Calculated properties

r²SCAN+rVV10 gives K3OCl (Pnma) a crystallographic density D_x of 2.14 g/cm³, an energy above the convex hull of competing phases of 23 meV atom⁻¹ and a cohesive energy (E_coh) of 3.01 eV per atom. r²SCAN+U+rVV10 gives MgCr2F12 (P-1) a crystallographic density D_x of 3.35 g/cm³ and an energy above the convex hull of competing phases of -3 meV atom⁻¹. DFT (r2SCAN) gives YMn2C2 (Fddd) a crystallographic density D_x of 6.21 g/cm³, an energy above the convex hull of competing phases of 73 meV atom⁻¹, a cohesive energy (E_coh) of 5.39 eV per atom and an electronic density of states at the Fermi level N(E_F) of 0.40 per eV per atom. DFT (r2SCAN) gives NiAuIn (Imma) a crystallographic density D_x of 11.21 g/cm³, an energy above the convex hull of competing phases of 26 meV atom⁻¹, a cohesive energy (E_coh) of 3.63 eV per atom and an electronic density of states at the Fermi level N(E_F) of 0.38 per eV per atom. DFT (r2SCAN) gives Ba2VSi2O8 (P4bm) a crystallographic density D_x of 4.48 g/cm³, an energy above the convex hull of competing phases of -7 meV atom⁻¹ and a cohesive energy (E_coh) of 6.28 eV per atom. DFT (r2SCAN) gives LiScSi2O6 clinopyroxene (C2/c) a crystallographic density D_x of 3.07 g/cm³, an energy above the convex hull of competing phases of -5 meV atom⁻¹ and a cohesive energy (E_coh) of 6.37 eV per atom. r²SCAN+rVV10 predicts that Ba2BiTaO6 (R-3) has a crystallographic density D_x of 8.09 g/cm³, an energy above the convex hull of competing phases of 6 meV atom⁻¹ and a cohesive energy (E_coh) of 6.08 eV per atom. DFT (r2SCAN) gives Li5Cu2Ni3O10 (P-1) a crystallographic density D_x of 4.94 g/cm³, an energy above the convex hull of competing phases of 52 meV atom⁻¹ and a cohesive energy (E_coh) of 4.32 eV per atom.